L-SbOF [Pnma] by B1WC → calculated smallest direct gap 4.189 eV
SrHfNbVO8 [Cm, #8] by DFT-PBEsol → mean electron mass 1.37 m_e
RuCuAl2 [R3m, #160] by OFR2 (remark: doubtful) → mean Fermi velocity 4.715 10⁵ m/s
MgY2HfO6 [R-3, #148] by DFT (LDA) → elastic Debye temperature 481.6 K
Al2TeSe4 [I4/m, #87] by DFT (r2SCAN) → calculated band gap 1.71 eV
SrTbZn2Ga2 [P-3m1] by PET-OMat-S (machine-learned potential) → energy of formation -0.51 eV/atom
Zr2CO [R-3m, #166], +1% strain along [0001], no Poisson relaxation by DFT (r2SCAN) → density of states within about 0.2 eV of the Fermi level 0.286 states/eV per atom, mean Fermi velocity 6.594 10⁵ m/s, Drude plasma energy (mean over directions) 5.742 eV, Drude plasma energy (in the basal plane) 6.607 eV, Drude plasma energy (along c) 3.405 eV, resistivity times mean free path, ρλ (mean over directions) 12.55 10⁻¹⁶ Ω m²
Ca2Rh3As [R-3m, #166], under biaxial strain of -0.5% in the (0001) plane by PBEsol+DMFT → largest lasting moment of a d shell in the paramagnet 0.058 μB, largest instantaneous moment of a d shell 1.090 μB, mass enhancement of the quasiparticles 1.117
rubidium dichloroiodide [R-3m, #166] by DFT (r2SCAN) → volume 33.8 Å³/atom
PdRh2 [P-3m1, #164] by DFT (r2SCAN) → volume 14.1 Å³/atom
Mg2Zn3SeTe4 [R3m, #160] by DFT (r2SCAN) → energy of formation -0.83 eV/atom
CaLiAs [I4/mmm, #139] by DFT-PBEsol → volume 21.2 Å³/atom
Ca2RuGa3 [R-3m, #166] by r2SCAN+SOC → volume 18.9 Å³/atom
Sr2SiF8 [C2/m, #12] by WC → volume 14.2 Å³/atom
TaNb2Cr2Mo [Cmmm, #65] by hybrid DFT (HSE06) → energy of formation 0.42 eV/atom
CaLaAuNi [Amm2, #38] by DFT-PBEsol → energy of formation -0.47 eV/atom
SrRhIrGe2 [I-4m2, #119] by DFT-PBEsol (remark: without LO-TO splitting) → top optical phonon 255 cm-1
BeCdO2 [I-42d, #122], +2% strain along [100], no Poisson relaxation by SCAN+rVV10 → energy relative to the unstrained cell 3.032 meV/atom, uniaxial stress, positive in tension 5.062 GPa
WRu2Ni [I4/mmm, #139] by hybrid DFT (HSE06) → lowest optical phonon at the zone centre (negative if imaginary) 134.8 cm⁻¹
NiAs-type magnesium selenide by DFT-PBEsol → energy relative to the zinc blende structure -41.45 meV/atom
Y2CuGa [Fm-3m] by PET-OMat-S (machine-learned potential) → volume 22.2 Å³/atom
cadmium diarsenide [I4122, #98], uniaxial strain ∥ [001]: -1.6% by hybrid DFT (HSE06) → lowest optical phonon at the zone centre (negative if imaginary) 52.34 cm⁻¹
In2Al4P3Sb3 [P3m1, #156] by OFR2 (remark: doubtful: it includes the strain energy of another functional's geometry) → energy of formation -0.29 eV/atom
CaMgBi [I4/mmm, #139] by hybrid DFT (HSE06) → lowest optical phonon at the zone centre (negative if imaginary) 54.64 cm⁻¹